First-principles data

breaking of the Si-Ge bond in a cluster model of SiGe, SiH$_{2}$(GeH$_{3}$)-GeH$_{3}$, on reaction with HF in the aqueous phase, 3 further explicit waters, etchant at 1 mol/L, an alternative to the lowest path found, associative path by ωB97M-V/SMD//B3LYP-D4 (remark: this method missed its lab check; ωB97M-V's barriers for Ge and SiGe are far above those from measured etch rates) → Gibbs energy barrier at 25 °C (largest rise from the reactants or any minimum reached first) 96.7 kJ/mol
aqueous cleavage of the Si-F bond of Si(OH)3-F by water (helped by NH4⁺), 3 further explicit waters, etchant at 1 mol/L, associative path by ωB97M-V/C-PCM//B3LYP-D4 (remark: this method missed its lab check) → Gibbs energy barrier at 25 °C (largest rise from the reactants or any minimum reached first) 84.7 kJ/mol, log10 of the Eyring rate per bond in s⁻¹ (25 °C, 1 mol/L of etchant) -2.0
the aqueous oxidation of the Si-Si bond of SiHF2-SiH3 (a cluster model of silicon) by HO2⁻, 3 further explicit waters, etchant at 1 mol/L, an alternative to the lowest path found, multistep oxidation by r2SCAN-D4/SMD//B3LYP-D4 (remark: this method missed its lab check; rough, as a constrained structure stands in for a saddle) → Gibbs energy barrier at 25 °C (largest rise from the reactants or any minimum reached first) 71.3 kJ/mol
aqueous-phase hydrolysis of the Si-O linkage by H$_{3}$O⁺ in the Si(OH)$_{2}$F-OSi(OH)$_{3}$ cluster representing SiO$_{2}$, 3 further explicit waters, etchant at 1 mol/L, an alternative to the lowest path found, associative path by PBE0-D3(BJ)/SMD//B3LYP-D4 (remark: this method missed its lab check; probably too high, as the hydronium must stay beside the bond) → Gibbs energy barrier at 25 °C (largest rise from the reactants or any minimum reached first) 80.1 kJ/mol
the aqueous cleavage of the Si-F bond of Si(OSiH3)2(OH)-F (a cluster model of fluorinated SiO2) by water (helped by HF), 3 further explicit waters, etchant at 1 mol/L, associative path by r2SCAN-D4/SMD//B3LYP-D4 (remark: this method missed its lab check) → Gibbs energy barrier at 25 °C (largest rise from the reactants or any minimum reached first) 67.8 kJ/mol, log10 of the Eyring rate per bond in s⁻¹ (25 °C, 1 mol/L of etchant) 0.9
aqueous-phase reaction of Si(OH)$_{3}$-OH with HF and H$_{3}$O⁺ that breaks the Si–O bond, 3 further explicit waters, etchant at 1 mol/L, its parts already together, associative path by PBE0-D3(BJ)/SMD//B3LYP-D4 (remark: this method missed its lab check) → Gibbs energy barrier at 25 °C (largest rise from the reactants or any minimum reached first) 61.9 kJ/mol, log10 of the Eyring rate per bond in s⁻¹ (25 °C, 1 mol/L of preassociated etchant) 1.9
the aqueous cleavage of the Si-H bond of Si(SiH3)(OH)2-H (a cluster model of silicon) by F⁻, 3 further explicit waters, etchant at 1 mol/L, an alternative to the lowest path found, associative path by LC-ωPBE-D3(BJ)/SMD//B3LYP-D4 (remark: this method missed its lab check) → Gibbs energy barrier at 25 °C (largest rise from the reactants or any minimum reached first) 80.9 kJ/mol
hydrolysis in aqueous acid (H$_{3}$O⁺) of the silicon–nitrogen bond of SiH(NH$_{2}$)$_{2}$-NHSiH$_{3}$ (a cluster representing hydrogen-rich nitride or polysilazane), 3 further explicit waters, etchant at 1 mol/L, an alternative to the lowest path found, associative path by ωB97M-V/SMD//B3LYP-D4 (remark: this method missed its lab check; ωB97M-V's Si-N barriers are far below those from measured etch rates) → Gibbs energy barrier at 25 °C (largest rise from the reactants or any minimum reached first) 78.0 kJ/mol
aqueous cleavage of the Si-C bond of Si(OH)3-CH2Cl (a cluster model of a low-k film, as made or after a plasma) by OH⁻, 3 further explicit waters, etchant at 1 mol/L, associative path by ωB97M-V/C-PCM//B3LYP-D4 (remark: this method missed its lab check) → Gibbs energy barrier at 25 °C (largest rise from the reactants or any minimum reached first) 86.5 kJ/mol, log10 of the Eyring rate per bond in s⁻¹ (25 °C, 1 mol/L of etchant) -2.4
Ge-O bond breaking by HF$_{2}$⁻(aq) in GeO$_{2}$ modeled as a GeCl$_{2}$(OH)-OGeH$_{3}$ cluster, 3 further explicit waters, etchant at 1 mol/L, associative path by r2SCAN-D4/SMD//B3LYP-D4 (remark: this method missed its lab check) → Gibbs energy barrier at 25 °C (largest rise from the reactants or any minimum reached first) 30.7 kJ/mol, log10 of the Eyring rate per bond in s⁻¹ (25 °C, 1 mol/L of etchant) 7.4
the aqueous oxidation of the Si-H bond of Si(SiH3)(PH2)(OH)-H (a cluster model of silicon with phosphorus) by H2O2, 3 further explicit waters, etchant at 1 mol/L, multistep oxidation by ωB97M-V/C-PCM//B3LYP-D4 (remark: this method missed its lab check) → Gibbs energy barrier at 25 °C (largest rise from the reactants or any minimum reached first) 125.6 kJ/mol, log10 of the Eyring rate per bond in s⁻¹ (25 °C, 1 mol/L of etchant) -9.2
the aqueous cleavage of the Si-N bond of Si(NH2)3-N(CH3)SiH3 (a cluster model of SiCN) by HF, 3 further explicit waters, etchant at 1 mol/L, an alternative to the lowest path found, associative path by ωB97M-V/SMD//B3LYP-D4 (remark: this method missed its lab check; ωB97M-V's Si-N barriers are far below those from measured etch rates) → Gibbs energy barrier at 25 °C (largest rise from the reactants or any minimum reached first) 52.0 kJ/mol